Simulation summary

At the r²SCAN+U level, WO(AsO₄) (space group C2/c) shows a principal EFG component V_zz at the W site of -11.4 ×10²¹ V/m², a η_Q(W) of 0.54, a principal EFG component V_zz at the As site of 3.28 ×10²¹ V/m², a η_Q(As) of 0.97, an absolute value of the nuclear quadrupole coupling constant of arsenic of 24.6 MHz and a position of the highest-frequency peak in the arsenic NQR spectrum of 14.1 MHz. At the DFT-r2SCAN level, MgRh₄In₃ (space group I4/mmm) shows a principal EFG component V_zz at the Mg site of -0.05 ×10²¹ V/m², a η_Q(Mg) of 0.00, an absolute value of the nuclear quadrupole coupling constant of magnesium of 0.236 MHz, a position of the highest-frequency peak in the magnesium NQR spectrum of 0.071 MHz, a principal EFG component V_zz at the Rh site of 0.38 ×10²¹ V/m² and a η_Q(Rh) of 0.85. At the DFT-r2SCAN level, Y₄GaS₃ (space group I4/mmm) shows a principal EFG component V_zz at the Ga site of -2.03 ×10²¹ V/m², a η_Q(Ga) of 0.00, an absolute value of the nuclear quadrupole coupling constant of gallium of 8.39 MHz and a position of the highest-frequency peak in the gallium NQR spectrum of 4.20 MHz. According to DFT-r2SCAN, La₄CNF₂ (space group P2/m) has a principal EFG component V_zz at the C site of 0.34 ×10²¹ V/m², a η_Q(C) of 0.07, a principal EFG component V_zz at the N site of 0.45 ×10²¹ V/m², a η_Q(N) of 0.63, an absolute value of the nuclear quadrupole coupling constant of nitrogen of 0.220 MHz and a position of the highest-frequency peak in the nitrogen NQR spectrum of 0.200 MHz. According to DFT-r2SCAN, MnCu₄Zn (space group C2/m) has a principal EFG component V_zz at the Mn site of 1.94 ×10²¹ V/m², a η_Q(Mn) of 0.40, an absolute value of the nuclear quadrupole coupling constant of manganese of 15.5 MHz, a position of the highest-frequency peak in the manganese NQR spectrum of 4.51 MHz, a principal EFG component V_zz at the Zn site of -0.90 ×10²¹ V/m² and a η_Q(Zn) of 0.47. At the r²SCAN+U level, veszelyite (Cu₂Zn(PO₄)(OH)₃·2H₂O) shows a principal EFG component V_zz at the Zn site of -1.78 ×10²¹ V/m², a η_Q(Zn) of 0.52, an absolute value of the nuclear quadrupole coupling constant of zinc of 5.26 MHz, a position of the highest-frequency peak in the zinc NQR spectrum of 1.51 MHz, a principal EFG component V_zz at the P site of -0.54 ×10²¹ V/m² and a η_Q(P) of 0.30. According to r²SCAN+rVV10, Ba₂InSb₂ (space group Cmc2₁) has a principal EFG component V_zz at the In site of 3.83 ×10²¹ V/m², a η_Q(In) of 0.26, an absolute value of the nuclear quadrupole coupling constant of indium of 71.6 MHz and a position of the highest-frequency peak in the indium NQR spectrum of 11.9 MHz. According to DFT-r2SCAN, CrPd3 (space group I4/mmm) has a principal EFG component V_zz at the Cr site of -0.93 ×10²¹ V/m², a η_Q(Cr) of 0.31, an absolute value of the nuclear quadrupole coupling constant of chromium of 3.36 MHz and a position of the highest-frequency peak in the chromium NQR spectrum of 1.71 MHz. According to DFT-r2SCAN, Ta2Rh3 (space group Fdd2) has a principal EFG component V_zz at the Ta site of 8.95 ×10²¹ V/m², a η_Q(Ta) of 0.29, an absolute value of the nuclear quadrupole coupling constant of tantalum of 686 MHz and a position of the highest-frequency peak in the tantalum NQR spectrum of 146 MHz. According to r²SCAN+U+rVV10, Cs₂LiCu₂Br₆ (space group C2/m) has a principal EFG component V_zz at the Cs site of 1.75 ×10²¹ V/m², a η_Q(Cs) of 0.77, an absolute value of the nuclear quadrupole coupling constant of cesium of 0.145 MHz, a position of the highest-frequency peak in the cesium NQR spectrum of 0.029 MHz, a principal EFG component V_zz at the Li site of 0.063 ×10²¹ V/m² and a η_Q(Li) of 0.33. At the DFT-r2SCAN level, MgPtAl₃ (space group P2₁/m) shows a principal EFG component V_zz at the Mg site of 2.12 ×10²¹ V/m², a η_Q(Mg) of 0.60, an absolute value of the nuclear quadrupole coupling constant of magnesium of 10.2 MHz and a position of the highest-frequency peak in the magnesium NQR spectrum of 2.88 MHz. At the DFT-r2SCAN level, platinum diphosphide (PtP₂) (space group Pnnm) shows a principal EFG component V_zz at the P site of 3.25 ×10²¹ V/m² and a η_Q(P) of 0.51.